1. Al₆TaTi in Cmmm: DFT (PBEsol) longest distance from Ti to its first shell of neighbours 2.864 Å